Simulation summary

zirconium zinc silicide (Zr<sub>2</sub>ZnSi) [#5], Nb atom occupying a Zr lattice site (next to 3 Si and 4 Zn), site fraction 1/14 by vdW-DF-cx (remark: doubtful: it includes the strain energy of another functional's geometry) → substitution energy 0.7 eV
Y<sub>2</sub>TeSe [#99], Cl atom occupying a Te lattice site, site fraction 1/8 by r2SCAN+SOC (remark: doubtful: it includes the strain energy of another functional's geometry) → substitution energy -0.1 eV
BaCuGe3 [I4mm], La substituting for Ba, 1 in 5 by MS-B86bl (remark: doubtful: it includes the strain energy of another functional's geometry) → substitution energy -0.5 eV
MgRh<sub>2</sub>In intermetallic [#225], Ag atom occupying a Rh lattice site, site fraction 1/16 by r²SCAN → substitution energy 0.7 eV
HfPtNiZn intermetallic [#119], Sc atom occupying a Hf lattice site, site fraction 1/8 by HSE → substitution energy -0.4 eV
Sc<sub>4</sub>Rh<sub>2</sub>PdZn intermetallic [#166], Ta atom occupying a Sc lattice site (next to 1 Pd, 4 Rh and 3 Zn), site fraction 1/16 by HSE → substitution energy 1.4 eV
niobium hemicarbide (Nb<sub>2</sub>C) [#62], Sc atom occupying a Nb lattice site (site 2 of 2), site fraction 1/16 by GGA-PBEsol → substitution energy 0.6 eV
Ag2HgSnSe2Te2 [C2], Pb substituting for Ag, 1 in 8 by HSE (remark: doubtful: it includes the strain energy of another functional's geometry) → substitution energy 0.5 eV
barium lead tantalum oxide (BaPbTa<sub>2</sub>O<sub>6</sub>) [#65], S atom occupying an O lattice site (6-fold site), site fraction 1/18 by SevenNet-l3i5 (machine-learned potential) → substitution energy 4.0 eV
Ba<sub>3</sub>Mg<sub>2</sub>Al<sub>7</sub> intermetallic [#12], Cd atom occupying a Mg lattice site, site fraction 1/6 by MS-B86bl (remark: doubtful: it includes the strain energy of another functional's geometry) → substitution energy -0.2 eV
Mg<sub>4</sub>CuGa intermetallic [#97], In atom occupying a Mg lattice site, site fraction 1/16 by HSE (remark: doubtful: it includes the strain energy of another functional's geometry) → substitution energy -0.1 eV
YSc<sub>3</sub>Cu<sub>4</sub> intermetallic [#123], Nb atom occupying a Sc lattice site (site 3 of 3), site fraction 1/12 by optPBE-vdW (remark: doubtful: it includes the strain energy of another functional's geometry) → substitution energy 1.3 eV